TiCoRuAl (space group F-43m), electrons
functional: HSE06 + SOC
Seebeck coefficient at 900 K (doping 1e+18 per cm³): -35 μV/K

In2Ag5F12 (space group C2/m)
functional: r²SCAN shifted to the HSE06 gap
direct absorption at 589 nm: 14 per μm

V2Eu2BaO8 (space group R-3m)
functional: r²SCAN+U
Curie temperature: 11 K
mean field temperature: 21 K
Curie Weiss temperature: 21 K
magnon bandwidth: 3.1 meV
spin wave stiffness: 2.4 meV Å²
exchange stiffness: 0.07 pJ/m

Al2CoMn (space group P4/mmm), neutral vacant Mn site (Va_Mn), manganese-rich environment
functional: DFT (r2SCAN)
unrelaxed formation energy: 1.45 eV

AlMoHf (space group Amm2)
functional: DFT (r2SCAN)
lowest plasmon: 18.89 eV

In2AgBa8 (space group C2/m)
functional: DFT (r2SCAN)
field gradient Vzz (Ag): -3.70 ×10²¹ V/m²
field gradient's asymmetry (Ag): 0.64
field gradient Vzz (In): -6.95 ×10²¹ V/m²
field gradient's asymmetry (In): 0.80
quadrupole coupling size (In): 130 MHz
highest NQR line (In): 20.5 MHz

monoclinic ZrO2 (space group P21/c), N on O's site next to Sr on Zr's site
functional: hybrid DFT (HSE06)
remark: N_O–Sr_Zr(+5) may not be converged; the host may rearrange around Sr_Zr(+2)
binding energy (positive if they attract) (Fermi level at the host's own trapped hole's level): 0.79 eV

Ti2NaCl6 (space group C2/m)
functional: r²SCAN+U shifted to the HSE06 gap
efficiency of an ideal solar cell 0.5 μm thick by direct absorption: 20.9 %

Be2HgCs2I6 (space group P-1)
functional: r²SCAN+rVV10
field gradient Vzz (Hg): -6.84 ×10²¹ V/m²
field gradient's asymmetry (Hg): 0.57

InCo2CrC (space group P4/mmm)
functional: r²SCAN + SOC
orbital moments (spins along a, In): -0.002 μB

W2NiMgO8 (space group P1)
functional: r²SCAN+U
rms displacement at 298 K (Mg, a): 0.074 Å
rms displacement at 298 K (Mg, b): 0.071 Å
rms displacement at 298 K (Mg, c): 0.087 Å
rms displacement at 298 K (Ni, a): 0.070 Å
rms displacement at 298 K (Ni, b): 0.066 Å
rms displacement at 298 K (Ni, c): 0.074 Å

Zn2Co3Ti2 (space group R-3m)
functional: DFT (r2SCAN)
Curie Weiss temperature: 90 K

zircon-type CrNdO4
functional: r²SCAN+U shifted to the HSE06 gap
refractive index at 589 nm (across c): 2.06
refractive index at 589 nm (along c): 2.18

MnNi2AgN (space group P4/mmm)
functional: r²SCAN + SOC
orbital moments (spins along c, Mn): 0.004 μB
orbital moments (spins along a, Mn): 0.006 μB

GaPd14Ni (space group Amm2)
functional: r²SCAN + SOC
magnetic anisotropy constant: 0.064 MJ/m³
magnetic anisotropy energy: 0.093 meV per magnetic atom

ZrRuIrSn (space group I-4m2)
functional: DFT (r2SCAN)
quadrupole coupling size (Ru): 18.6 MHz
highest NQR line (Ru): 5.58 MHz
field gradient Vzz (Ir): 8.08 ×10²¹ V/m²
field gradient's asymmetry (Ir): 0.00
quadrupole coupling size (Ir): 159 MHz
highest NQR line (Ir): 79.7 MHz